Simulation summary

Task: estimate the PET-OMat-S (machine-learned potential) result for a neutral Ir-on-B antisite in Ir3B2 in Fdd2 (30-atom cell, Ir-rich).
Answer: formation energy 4.34 eV

Q: What does r2SCAN+D4 give for a neutral vacancy on the Sr sublattice (VSr) in Sr2AuSb in Fm-3m (32-atom cell, from the pure elements) (remark: doubtful)?
A: The formation energy is 3.33 eV.

Task: estimate the r²SCAN result for a neutral Pt-on-Te antisite in PtSnTe in Pca21 (24-atom cell, from the pure elements).
Answer: formation energy 1.77 eV

Q: What does r2SCAN+SOC give for a neutral vacancy on the W sublattice (VW) in Ta2NbWS8 in P3m1 (48-atom cell, from the pure elements) (remark: doubtful: it includes the strain energy of another functional's geometry)?
A: The formation energy is 5.96 eV.

Task: estimate the MACE-MPA-0 (machine-learned potential) result for a neutral vacancy on the Mg sublattice (VMg) in Mg6GaO8 in Fm-3m (30-atom cell, from the pure elements).
Answer: formation energy 8.88 eV

Task: estimate the r2SCAN+rVV10 result for a neutral F interstitial in NiRhF6 in P312 (24-atom cell, from the pure elements) (remark: doubtful: it includes the strain energy of another functional's geometry).
Answer: formation energy 1.36 eV

Q: What does PET-OMat-S (machine-learned potential) give for a neutral Ti-on-Mo antisite in Ti5MoCu2 in I4/mmm (32-atom cell, from the pure elements)?
A: The formation energy is 0.40 eV.

Q: What does HSE06 give for a neutral vacancy on the Ge sublattice (VGe) in LaPt6Ge3Si in P-6m2 (33-atom cell, from the pure elements) (remark: doubtful: it includes the strain energy of another functional's geometry)?
A: The formation energy is 1.55 eV.